{"formula": "YScInN3", "sg": "C2/m, monoclinic", "case": "ordered, space group C2/m, 57% unlike pairs", "xc": "DFT (LDA)", "remark": "doubtful: it includes the strain energy of another functional's geometry", "energy relative to the C2/m ordering with 71% unlike pairs [meV atom⁻¹]": -14.20}